DFT results

Calculations on trigonal LaInMo2O8 [P-3m1] with r²SCAN+U shifted to the HSE06 gap yield an onset of direct absorption at 1 per μm of 4.08 eV, a computed onset above band gap of 0.02 eV, an onset of direct absorption at 10 per μm of 4.40 eV, a direct absorption at 589 nm of 0.00 per μm and an efficiency of an ideal solar cell 0.5 μm thick by direct absorption of 0.0 %.
With r²SCAN, we obtain for monoclinic VMoAu [C2/m] a computed band gap of 0.00 eV.
With r²SCAN+U, we obtain for trigonal ZnInMoF6 [P312] a shear modulus of 11.3 GPa, a Young's modulus of 30.9 GPa, a Poisson ratio of 0.36, a density of 4.20 g/cm³, a hydrostatic bulk modulus of 34.0 GPa and a universal anisotropy index of 0.82.
With r²SCAN, we obtain for trigonal Co2IrSb6 [P-31m] a states at Fermi level with spin-orbit coupling of 0.49 per eV per atom.
Calculations on SrCu3Ag2 [P6/mmm] with r²SCAN yield an electrons per atom (filled shells, Cu 3d) of 9.8, a band centre from the Fermi level (filled shells, Cu 3d) of -2.75 eV, an electrons per atom (filled shells, Ag 4d) of 9.9 and a band centre from the Fermi level (filled shells, Ag 4d) of -5.44 eV.
Calculations on rhombohedral KAg2AcI6 [R-3] with r²SCAN+rVV10 yield a mean Bader basin volume (K) of 22.0 Å³, a mean Bader basin volume (Ag) of 28.8 Å³, a mean Bader basin volume (Ac) of 27.1 Å³ and a mean Bader basin volume (I) of 55.4 Å³.
With r²SCAN, we obtain for monoclinic Y2NiCu2 [C2/m] an electrons per atom (filled shells, Y 4d) of 2.2, a band centre from the Fermi level (filled shells, Y 4d) of -2.16 eV, an electrons per atom (filled shells, Ni 3d) of 8.9, a band centre from the Fermi level (filled shells, Ni 3d) of -1.75 eV, an electrons per atom (filled shells, Cu 3d) of 9.7 and a band centre from the Fermi level (filled shells, Cu 3d) of -3.34 eV.
With r²SCAN, we obtain for monoclinic Ni3IrGa2 [P2/m] a computed band gap of 0.00 eV.